First-principles data

reaction SiH2(NH2)(g) + e⁻ → SiH(NH2)⁺(g) + H⁻(g) + e⁻ by ωB97M-V//ωB97X-D3(BJ) (remark: not checked against measurements) → thermochemical threshold energy at 0 K 9.76 eV
one Ni atom on free-standing pristine monolayer h-BN, at the transition state for passing through by r²SCAN+rVV10 → distance from the sheet's mid-plane 0.10 Å, Bader charge of Ni 0.18 e, Hirshfeld moment of Ni 0.00 μB, net spin moment 0 μB, shortest Ni-N distance 1.80 Å, shortest Ni-B distance 1.81 Å
α-cristobalite SiO2(101) with 4.9 single silanols per nm², reaction O-Hf(C5H5)(NMe2)2* + iPrOH → O-Hf(C5H5)(NMe2)(OiPr)* + HNMe2 (co-reactant's ligand exchange; following O-H* + HfCp(NMe2)3 → O-Hf(C5H5)(NMe2)2* + HNMe2; the grafted Hf is bonded to one O of the surface), 1.63 nm² cell by ωB97M-V//r²SCAN+rVV10 (remark: r2SCAN+rVV10 missed its lab check on barriers; a higher saddle may lie on the way; a lower path may exist) → activation barrier (from the adsorbed state) 0.85 eV, transition-state energy (relative to the separated reactants) -0.07 eV
a-InGaZnO (In:Ga:Zn = 2:1:3), O atom (neighbours Zn at 1.85 Å (which has 3 O), Zn at 1.99 Å (4 O), In at 2.25 Å (6 O); 3.67 Å from the defect) at interstitial H (charge -1; as H on metal; nearest metals In at 1.8 Å, In at 2.5 Å, In at 2.9 Å, In at 3.2 Å and Zn at 3.3 Å) by LAK on r²SCAN geometries (remark: such values missed their lab check; a learned potential made the glass; usually not the lowest form at this charge) → quadrupole coupling C_Q of ¹⁷O 5.12 MHz, field-gradient asymmetry η 0.29
Si(nPr)Cl3 adsorbed on Mo(110), with half a layer of O in threefold hollows (2×1), 0.89 intact molecules per nm² by rev-vdW-DF2 (remark: not checked against measurements; at best metastable, as a reacted form is lower in r2SCAN+rVV10) → adsorption energy (negative if bound) -0.70 eV
c-Si, complex formed by a substitutional Al atom and an O interstitial, charge 0, spin 1/2, about Cs symmetry, nucleus: Si with 4 Si at 2.31 to 2.36 Å, 2.31 Å from the atom with the most spin by r²SCAN on HSE06 geometries (remark: this charge is never the stable one; probably depends on the cell's size; sensitive to the k-mesh; rough, as it's sensitive to the k-mesh; the isotropic part lacks core polarization) → isotropic ²⁹Si hyperfine coupling a -5.11 MHz, axial ²⁹Si hyperfine coupling b (A∥ = a + 2b) -4.01 MHz
free pair of neutral hydrogen and fluorine atoms, collision: head-on, energy: CM frame, electronic state: lowest found by scalar-relativistic MP2 (remark: not checked against measurements) → distance of closest approach (at 1 eV) 0.606 Å, distance of closest approach (at 3 eV) 0.580 Å, distance of closest approach (at 10 eV) 0.517 Å, distance of closest approach (at 30 eV) 0.4228 Å, distance of closest approach (at 100 eV) 0.2942 Å, distance of closest approach (at 300 eV) 0.1784 Å
a-In-Ga-O (cation ratio In:Ga = 2:1), In atom (with a share of the trapped electrons; neighbours O at 2.19, 2.30, 2.31, 2.38 and 2.53 Å; nearest metal In at 3.03 Å; 1.86 Å from the defect) at an O vacancy (charge 0; the missing O was bonded to 4 In; nearest metals In at 1.9 Å, In at 2.1 Å, In at 2.2 Å, In at 2.6 Å and In at 3.6 Å) by r2SCAN (remark: such values missed their lab check, which had only other elements; a learned potential made the glass; it may ionize in a larger cell) → quadrupole coupling C_Q of ¹¹⁵In 196 MHz, field-gradient asymmetry η 0.52
loss of S⁻ from MoO2S on gas-phase electron attachment to leave neutral MoO2 by PBE0-D3(BJ)//ωB97X-D3(BJ) (remark: not checked against measurements) → thermochemical threshold energy at 0 K 2.07 eV
amorphous HfO2 with 6.7 OH per nm², Ga atom (bonded to 3 C, and to O of the surface) of intact adsorbed GaEt3, coverage 0.84 per nm² by r²SCAN on r²SCAN+rVV10 geometries (remark: one small patch, and a learned potential made the glass) → Bader charge of Ga (ground state) 1.32 e, Bader charge of Ga (with the core hole, counting its charge) 1.58 e, adsorbate's gain of Bader electrons with the core hole (which overstates the charge transfer) 0.14
organosilicate glass (SiCOH) with one methyl group to three Si (modelled as Si30C10O55H30), one H2O molecule, at one cell's lowest site, centred 2.31 Å from the nearest atom of the undisturbed glass, closest contact H to O 1.99 Å, at rest by r²SCAN+rVV10 (remark: the glass is a bond-switching model) → harmonic wavenumber of the guest with the glass held still (highest mode) 3830 cm-1, harmonic wavenumber of the guest with the glass held still (2nd highest mode) 3680 cm-1, harmonic wavenumber of the guest with the glass held still (3rd highest mode) 1630 cm-1, harmonic wavenumber of the guest with the glass held still (4th highest mode) 510 cm-1, harmonic wavenumber of the guest with the glass held still (5th highest mode) 310 cm-1, harmonic wavenumber of the guest with the glass held still (6th highest mode) 240 cm-1
WF3(OH)⁻ formation by electron attachment to gas-phase WF4(OH) with loss of a neutral fluorine atom by r²SCAN-D4//ωB97X-D3(BJ) (remark: not checked against measurements) → thermochemical threshold energy at 0 K 3.70 eV
polar orthorhombic ZrO2 (space group 29) with a cation-site Ge fraction of 6.25%, in-plane lattice fixed to the polar phase's (001) plane at +3% biaxial strain, most stable orientation of this phase, one Zr30Ge2O64 special quasirandom structure by r²SCAN+rVV10 (remark: not checked against measurements) → energy relative to the monoclinic film 56.4 meV per formula unit
a-Si3N4 with an areal density of 4.3 per nm² for NH2 and 4.3 per nm² for NH, tricarbonyl(trimethylenemethane)ruthenium adsorbed on a full inhibitor layer of benzoic acid (bound by PhCOOH + NH2* → C7H5O2* + NH3; 4.3 per nm²), surface cell area 1.16 nm² by optB88-vdW//r²SCAN+rVV10 (remark: not checked against measurements; one patch of a glass that a learned potential made; the slab has a lower form) → molecular adsorption energy (negative if bound) -0.67 eV
Mg2Ni3Si Laves phase, at the r2SCAN equilibrium geometry by r2SCAN → product ρλ of resistivity and mean free path (constant mean free path, along a) 27.8 ×10⁻¹⁶ Ω m², product ρλ of resistivity and mean free path (constant mean free path, along c) 8.88 ×10⁻¹⁶ Ω m², product ρλ of resistivity and mean free path (constant mean free path, from the conductivity's mean over directions) 16.3 ×10⁻¹⁶ Ω m²
gaseous Co(CO)2(NO)(OH2), name: aquadicarbonyl(nitrosyl)cobalt by ωB97M-V without VV10//ωB97X-D3(BJ) (remark: not checked against measurements; spin-contaminated) → mean static electronic polarizability 12.7 Å³
InGaZnO4 in the amorphous phase, Zn atom (bonded to 4 O at 1.87 to 2.11 Å), pristine structure from quench run 8 by LAK on r²SCAN geometries (remark: such values missed their lab check; a learned potential made the glass; the sign means little, as η is near 1) → quadrupole coupling C_Q of ⁶⁷Zn -24.9 MHz
hafnon (HfSiO4), complex formed by a N dopant on an O site and a N dopant on an O site, charge 0, atom: Hf with 2 N at 2.06 to 2.23 Å and 6 O at 2.08 to 2.40 Å, 2.1 Å from the defect by PBEsol ΔSCF on r²SCAN geometries (remark: such values missed their lab check, which had only other elements; the frozen core may make Hf's shifts 10 to 20% too large) → core-level Hf 4f binding-energy shift (relative to the perfect crystal) -0.91 eV
pristine Pt(111), one impact of a neutral 6.8 eV Xe atom, incident at 30° from the normal, on a line that passes 0.39 Å from Pt at the top and 0.99 Å from Pt 2.3 Å below the top, slab at 0 K, depths below the host's highest atom, negative above it by r²SCAN molecular dynamics (remark: one trajectory, not a mean) → depth of the projectile (at 130.6 fs) -2.05 Å, depth of the projectile (at 172.6 fs) -2.65 Å, depth of the projectile (at 208.6 fs) -3.21 Å, depth of the projectile (at 244.6 fs) -3.76 Å, depth of the projectile (at 280.6 fs) -4.31 Å
a-In-Zn-O (cation ratio In:Zn = 1:5), O atom (bonded to 1 In and 3 Zn at 1.99 to 2.08 Å), pristine structure from quench run 1 by r2SCAN (remark: such values missed their lab check; a learned potential made the glass) → quadrupole coupling C_Q of ¹⁷O -2.72 MHz, field-gradient asymmetry η 0.22
gas-phase ion-pair formation e⁻ + InMe(NCO) → In(NCO)⁻ + CH3⁺ + e⁻ by ωB97M-V//ωB97X-D3(BJ) (remark: not checked against measurements) → thermochemical threshold energy at 0 K 9.78 eV
gas-phase reaction PtCl2 → PtCl + Cl by optB88-vdW//PBE0-D3(BJ) (remark: not checked against measurements; spin-orbit coupling is treated only roughly) → reaction enthalpy at 298 K 362.5 kJ/mol
an adlayer of atomic P on Ru/Si-terminated CsCl-type RuSi(110), 0.97 nm² cell by r²SCAN+rVV10//rev-vdW-DF2 (remark: not checked against measurements) → mean formation energy per adsorbate (16.5 per nm², against PH3(g) and H2(g)) -0.35 eV
a-InGaZnO (In:Ga:Zn = 1:3:6), Zn atom (neighbours O at 1.94, 1.96, 1.97 and 2.13 Å; nearest metal Ga at 2.79 Å; 2.54 Å from the defect) at interstitial H (charge +1; as a hydroxyl; nearest metals Zn at 2.5 Å, Zn at 2.5 Å, Zn at 2.5 Å, In at 2.6 Å and Zn at 3.1 Å) by r2SCAN (remark: not checked against measurements; a learned potential made the glass; without the cell's charged background, about 0.2 eV higher per unit of positive charge; with the core hole its sign may differ) → initial-state Zn 1s binding-energy shift (relative to its element's mean in the defect-free film) 0.24 eV, initial-state Zn 1s binding-energy shift (relative to the same atom without the defect) 0.35 eV